MoAlB MAB phase in Cmcm, C substituting for B, 1 in 10 by r²SCAN → density of states within about 0.4 eV of the Fermi level 0.222 states/eV per atom
CoNi2PdGe2Si2 in Pm by GGA-PBE → volume 13.6 Å³ per atom
α-quartz silicon(IV) oxide, (0001)-oriented surface, 9.1 Å thick film by GGA-PBE → ionization potential 8.10 eV [experiment: SiO2 (amorphous): ionisation energy = 9.4 eV]
Ga3Al3As4P2 in P1 by GGA-PBEsol → bulk modulus 76 GPa
CuPt-ordered InGaAs2, neutral As-site vacancy (next to 1 Ga and 3 In), cell size N_atoms = 28 by vdW-DF-C09 → theoretical widest gap near the Fermi level 0.487 eV, theoretical gap between filled and empty levels 0.000 eV [experiment: Ga0.5In0.5As (alloy, F-43m): band gap = 0.72 eV (polycrystal, 300 K, direct, n = 5e16 to 2.5e18 cm-3, photoconductivity)]
ZnO in F-43m, (110) surface, 8.0 Å film by PBE0@PBE → electron affinity 4.18 eV [experiment: ZnO (P63mc): electron affinity = 4.3 eV (n-type)]
hafnium(IV) silicate (HfSiO4) in Cmmm, (010)-oriented surface, 16.4 Å thick film by r²SCAN → electron affinity 5.31 eV
TiSiC2 in P3m1, (11-20)-oriented surface, 8.1 Å thick film by HSEsol → ionization potential 4.79 eV
InAlAsBi in R3m, (11-20) surface, 11.2 Å film by GGA-PBE → electron affinity 4.18 eV
W2Mo2S7Se in P3m1, substitutional Cl on the Se site, 1 out of 4 by PBE+D3(BJ) → substitution energy 0.71 eV
Sr2TiSnO6 in I4/m, neutral Sr-site vacancy, cell size N_atoms = 30 by r²SCAN+D3(BJ) (remark: doubtful) → net spin moment of the cell 2 μB
InBPAs in P3m1 by PET-MAD-S 1.6 (machine-learned potential) → shear modulus (Hill average) 47.94 GPa, Young's modulus (Hill average) 120.7 GPa, elastic constant C11 137.4 GPa, elastic constant C12 47.49 GPa, elastic constant C13 41.58 GPa, elastic constant C33 231.4 GPa
In3GaTeSe3 in P3m1, neutral native Se interstitial, cell size N_atoms = 32 by HSE06@PBE → theoretical widest gap near the Fermi level 1.002 eV, theoretical gap between filled and empty levels 1.002 eV
4H-germanium, (0001)-oriented surface, 13.4 Å film with H-terminated surfaces by GGA-PBE → surface energy relative to the bulk and H2 molecules 0.258 J/m²
ZnGeSb2 in P-4m2, sheet, 1 layer by rev-vdW-DF2 → work function 4.50 eV
copper silver sulfide (AgCuS) in Cmcm, (100)-oriented surface, 7.8 Å thick film by LDA → electron affinity 4.35 eV